Task: estimate the PBEsol result for CoCuSn2 (P-3m1).
Answer: a 3.974 Å, length of lattice vector c 5.053 Å, crystal density 8.646 g/cm^3 and avg. NN distance r_NN 2.548 Å

Q: What does PBE give for TiW2Ta2 intermetallic (Cm) ([001] axis strained uniaxially by -2.4%)?
A: The a is 13.46 Å, the b-axis lattice constant is 4.603 Å, the length of lattice vector c is 2.746 Å, the crystal density is 15.30 g/cm^3, the avg. NN distance r_NN is 2.746 Å and the shortest bond length from W to its first coordination sphere is 2.746 Å.

Q: What does PBE give for ordered PbHf0.5Ti0.5O3 (Pmm2)?
A: The a is 4.047 Å, the b-axis lattice constant is 7.999 Å, the length of lattice vector c is 4.307 Å, the crystal density is 8.775 g/cm^3 and the avg. NN distance r_NN is 2.050 Å.

Q: What does PBEsol give for PtCu3Al4 (P4/mmm) (+3% biaxial strain in the (001) plane)?
A: The a is 3.185 Å, the length of lattice vector c is 10.86 Å, the crystal density is 7.441 g/cm^3, the avg. NN distance r_NN is 2.621 Å, the shortest bond length from Pt to its first coordination sphere is 2.650 Å and the longest center-to-vertex distance in the Pt coordination polyhedron is 3.185 Å.

Q: What does r²SCAN give for magnesium aluminum lead oxide (MgAl2PbO6) (P4/mmm) (at 1.5 gigapascals)?
A: The a is 3.687 Å, the length of lattice vector c is 7.468 Å, the crystal density is 6.240 g/cm^3, the avg. NN distance r_NN is 1.988 Å and the ⟨d⟩ from the Mg site to its 12 NNs is 2.577 Å.

Task: estimate the PBE result for CdS (cadmium(II) sulfide) (P63/mmc) (+1% equibiaxial strain in (11-20)).
Answer: a 3.897 Å, length of lattice vector c 6.537 Å, crystal density 5.640 g/cm^3, avg. NN distance r_NN 2.759 Å, shortest bond length from Cd to its first coordination sphere 2.759 Å and longest center-to-vertex distance in the Cd coordination polyhedron 2.795 Å
In the lab, unstrained CdS (greenockite, hexagonal, P63mc) shows a density of 4.82 g/cm³.

Q: What does LDA give for magnesium cobalt nickel carbide (Mg2Co3Ni3C2) (P-4m2) (+1.5% equibiaxial strain in (001))?
A: The a is 3.765 Å, the length of lattice vector c is 7.388 Å, the crystal density is 6.748 g/cm^3, the avg. NN distance r_NN is 2.018 Å, the shortest bond length from Ni to its first coordination sphere is 1.851 Å and the longest center-to-vertex distance in the Ni coordination polyhedron is 1.883 Å.

Q: What does PBE+D3(BJ) give for VSn2S6 (P-3m1) (-1% biaxial strain in the (0001) plane)?
A: The a is 3.514 Å, the length of lattice vector c is 17.17 Å, the crystal density is 4.347 g/cm^3, the avg. NN distance r_NN is 2.501 Å, the shortest bond length from S to its first coordination sphere is 2.418 Å and the longest center-to-vertex distance in the S coordination polyhedron is 2.543 Å.